Computed values

Within PBEsol, Mo2CrTiN4 (P-3m1) is found to have an elastic constant C33 of 777.4 GPa, an elastic constant C44 of 234.4 GPa, a Poisson's ratio (Hill average) of 0.233, a longitudinal speed of sound in a polycrystal of 9.188 km/s, a transverse speed of sound in a polycrystal of 5.420 km/s and an elastic Debye temperature of 850.9 K.
In2Ga3As5 (Cm) was studied in vdW-DF2, where its formation energy equals -0.27 eV per atom.
Ga7AlTe2Se6 (P3m1) (+1% uniaxial strain along [1-100]) was studied in AK13, where its hole mass (harmonic mean over directions) equals 0.636 m_e.
Within r²SCAN, Ag2FeCuP2O8 (P-4, No. 81) is found to have a formation energy of -1.58 eV per atom.
Within MACE-MPA-0 (machine-learned potential), Zn7S5SeTe (R3m, No. 160) is found to have a lowest optical phonon at the zone centre (negative if imaginary) of -63.84 cm⁻¹.
As measured, AgAlS2 (I-42d) has a band gap of 3.13 eV (chalcopyrite). Within DD-RSH-CAM, chalcopyrite AgAlS2 (I-42d) is found to have a calculated band gap of 3.68 eV.
Within optB86b-vdW, Ba2MnO3 (P-3m1, No. 164) (at 8 GPa) is found to have a largest spin moment on one atom of 4.410 μB.
Within PBEsol, TaNi7 (P-6m2, No. 187) is found to have a density of 11.01 g/cm³, a mean distance to the nearest neighbour of 2.469 Å, a lattice constant a of 5.033 Å, a lattice constant c of 4.067 Å and a mean distance from the Ta site to its 12 nearest neighbours of 2.523 Å.
Mn2NbS4 (C2/m, No. 12) was studied in PBEsol+SOC, where its magnetic moment equals 0.63 μB per atom.
Within PBEsol, PdAgZnAl (P4_2/mmc, No. 131) is found to have a volume of 14.6 Å³ per atom.
Within PET-OMAD-S (machine-learned potential), Au4Ga3Bi3 (P3m1, No. 156) (on the lattice of Au4Ga3Sb3) is found to have a bulk modulus of 105 GPa.
Sr2In (P-62m, No. 189) was studied in PBEsol, where its volume equals 38.5 Å³ per atom.
Within r²SCAN, InS (Pnnm, No. 58) (+0.5% uniaxial strain along [001]) is found to have a hole mass (harmonic mean over directions) of 0.552 m_e, an energy relative to the unstrained cell of 0.120 meV/atom and a uniaxial stress, positive in tension of 0.307 GPa.
Within r²SCAN, Cr (Im-3m) (+0.5% biaxial strain in the (001) plane) (remark: doubtful: two programs disagree under PBEsol) is found to have an extinction coefficient at 589 nm of 4.140 and an extinction coefficient at 193 nm of 2.391.
ZrIrAs (P4/nmm, No. 129) was studied in r²SCAN, where its volume equals 20.1 Å³ per atom.
PdNi5 (P-62m) was studied in r²SCAN, where its transverse speed of sound in a polycrystal equals 2.728 km/s and its elastic Debye temperature equals 405.3 K.
YCuPb (P6_3/mmc, No. 194) was studied in r²SCAN, where its density of states within about 0.2 eV of the Fermi level equals 0.290 states/eV per atom.
Sn2Pb3Se3Te2 (R-3m, No. 166) was studied in r²SCAN (remark: doubtful: the gap is so narrow that the bands may be inverted), where its electron effective mass equals 0.16 electron masses.
Within r²SCAN, MgLa2CoAg (P4/mmm, No. 123) is found to have a density of states within about 0.2 eV of the Fermi level of 0.601 states/eV per atom.
LaYSbP (R3m) was studied in PBEsol, where its volume equals 27.4 Å³ per atom.
Within BEEF-vdW, UHg2 (P6/mmm, No. 191) is found to have a density of states within about 0.2 eV of the Fermi level of 1.126 states/eV per atom, a mean Fermi velocity of 2.218 10⁵ m/s, a spin polarisation near the Fermi level of 62.93 % and a largest spin moment on one atom of 3.139 μB.
Within PBEsol, RuYF6 (R-3m, No. 166) (on the lattice of RuAuF6) is found to have a magnetic moment of 0.12 μB per atom.
W5Ge3 (I4/mcm) (-3% biaxial strain in the (001) plane, other dimensions held) was studied in PBEsol, where its density of states within about 0.4 eV of the Fermi level equals 0.598 states/eV per atom, its energy relative to the unstrained cell equals 59.29 meV/atom and its mean in-plane stress, positive in tension equals -22.48 GPa.
Within rVV10, IrPbTe4 (P2/m, No. 10) is found to have a bulk modulus of 49 GPa.
Within r²SCAN, SnGe7C2 (I-4m2) (-0.75% uniaxial strain along [100]) is found to have a volume of 19.1 Å³ per atom.
Measurements on CuAlSiTe4 (tetragonal) find a density of 4.86 g/cm³ (calculated from X-ray cell). Within HSE06, CuAlSiTe4 (I-4) is found to have a lattice constant a of 6.087 Å, a lattice constant c of 11.23 Å, a density of 5.021 g/cm³, a mean distance to the nearest neighbour of 2.552 Å, a shortest distance from Si to its first shell of neighbours of 2.525 Å and a longest distance from Si to its first shell of neighbours of 2.525 Å.
Within HSE06, AgCu2AsSe4 (I-42m, No. 121) (remark: doubtful) is found to have a calculated smallest direct gap of 0.595 eV.
ZnHgSSe (P3m1, No. 156) (-4.5% biaxial strain in the (10-10) plane) was studied in GW (G0W0 from r2SCAN), where its calculated smallest direct gap equals 1.131 eV.
Within PBEsol, IrCo2AgAl4 (C2, No. 5) is found to have a volume of 12.9 Å³ per atom.
ZrRuCo4 (F-43m, No. 216) (-1% biaxial strain in the (001) plane) was studied in PBEsol, where its density equals 9.611 g/cm³, its mean distance to the nearest neighbour equals 2.468 Å, its shortest distance from Co to its first shell of neighbours equals 2.327 Å, its longest distance from Co to its first shell of neighbours equals 2.368 Å and its strain normal to the (001) plane equals 1.044 %.
Within PET-OMat-S (machine-learned potential), MnCuSi2 (P2_1, No. 4) is found to have a shear modulus (Hill average) of 83.45 GPa, a Young's modulus (Hill average) of 215.6 GPa, a Poisson's ratio (Hill average) of 0.292, a longitudinal speed of sound in a polycrystal of 6.806 km/s, a transverse speed of sound in a polycrystal of 3.692 km/s and an elastic Debye temperature of 538.0 K.
Within PBEsol, CaYIr2Ga (Imm2) is found to have a volume of 19.7 Å³ per atom.